{"compound": "Cu2Al3", "space_group": "No. 164", "system": "freestanding [10-10]-oriented nanowire, 0.62 nm in diameter,, 15 atoms per repeat, as Al9Cu6, 300 K, current along the wire, by projection on atomic spheres", "method": "r²SCAN", "remark": "magnetic here, unlike the bulk, perhaps spuriously; another spin state competes", "share of the ballistic conductance (on the undercoordinated atoms) [%]": 97.0}